Computed values

With r2SCAN, we obtain for HfRh2Al5 (Cm) a mean Hf-site bond distance (CN = 14) of 2.987 Å. Calculations on monoclinic Co1 Hf1 Pd2 Si4 (Pm, #6) with r2SCAN yield a mean Hf-site bond distance (CN = 14) of 2.949 Å. Calculations on monoclinic Au1 Hf5 (C2/m, #12) with r2SCAN yield a mean Hf-site bond distance (CN = 14) of 3.255 Å.